Simulation summary

According to DFT (r2SCAN), Ga<sub>4</sub>V<sub>2</sub>O<sub>11</sub> [P2<sub>1</sub>3, #198] has a crystallographic density D<sub>x</sub> of 3.81 g cm⁻³, an energy relative to competing phases of 142 meV per atom and an E<sub>coh</sub> per atom of 5.17 eV/atom.
At the DFT (r2SCAN) level, Ca<sub>3</sub>Mg<sub>6</sub>Si<sub>5</sub> [P4mm, #99] shows a crystallographic density D<sub>x</sub> of 2.17 g cm⁻³, an E<sub>coh</sub> per atom of 3.21 eV/atom and a total density of states (TDOS) at E<sub>F</sub> of 0.124 per eV per atom.
At the DFT (r2SCAN) level, Ag<sub>2</sub>BeSiSe<sub>4</sub> [I-4, #82] shows a heat of formation of -0.48 eV/atom.
According to G0W0@r²SCAN, VRu [P4/nmm, #129] has a hot-electron lifetime at 2 eV (G0W0) of 6.2 fs, an electron inelastic mean free path λ at 2 eV in the G0W0 approximation of 1.5 nm, an electron inelastic mean free path λ at 5 eV in the G0W0 approximation of 1.3 nm, a G0W0 hole lifetime at 2 eV of 8.2 fs and a hole λ<sub>inel</sub> (2 eV, G₀W₀) of 2.7 nm.
According to DFT (r2SCAN), Cu<sub>5</sub>Be<sub>7</sub> [R-3m, #166] has a crystallographic density D<sub>x</sub> of 5.70 g cm⁻³, an E<sub>coh</sub> per atom of 3.95 eV/atom and a total density of states (TDOS) at E<sub>F</sub> of 0.193 per eV per atom.
At the hybrid DFT (HSE06) level, SrIr<sub>2</sub>O<sub>4</sub> [P2<sub>1</sub>/m, #11] (temperature: 300) shows a HSE06 BTE lattice thermal conductivity κ<sub>L</sub> in the best-conducting direction at room temperature of 30.88 W m⁻¹ K⁻¹, a mean lattice contribution to the thermal conductivity at room temperature with all elements monoisotopic (Boltzmann equation, HSE06) of 22.71 W m⁻¹ K⁻¹, a 4-phonon scattering normalised by total scattering for heat-transporting modes at room temperature (phonon Boltzmann equation, HSE06 hybrid DFT) of 6.0 %, a mean free path above which phonons carry half of the heat at room temperature (Boltzmann transport, HSE06) of 51.0 nm, a lattice thermal conductivity κ<sub>a</sub> at room temperature (Boltzmann transport, HSE06 hybrid functional) of 30.87 W m⁻¹ K⁻¹ and a bb component of the lattice thermal conductivity tensor at room temperature (BTE with HSE06 force constants) of 29.11 W m⁻¹ K⁻¹.
According to DFT (r2SCAN), CoBe<sub>7</sub> [Fm-3m, #225] has a magnetic moment per atom of 0.00 μ_B/atom.
At the DFT (r2SCAN) level, a (001) slab of CaNb<sub>5</sub>In<sub>4</sub> [P4/mmm, #123] shows a γ<sub>surf</sub> of 0.56 J/m².
According to DFT (r2SCAN), the (11-20) facet of MoZnGa3 intermetallic [R-3m] has a γ<sub>surf</sub> of 0.70 J/m².
At the DFT (r2SCAN) level, CoIr<sub>2</sub>Sn<sub>3</sub> [Amm2, #38] shows a maximum magnetic moment on an individual atom of 1.05 μB, a saturation magnetization of 0.00 T, a magnitude of the spin polarization at the Fermi level of 0.00 % and an energy advantage of parallel spin alignment over the best alternative arrangement of -42 meV per magnetic atom.
According to DFT (r2SCAN), CsHgSbTe<sub>3</sub> [Cc, #9] has a heat of formation of -0.52 eV/atom.
At the DFT (r2SCAN) level, LaCd9Zn2 [I41/amd] shows a heat of formation of -0.17 eV/atom.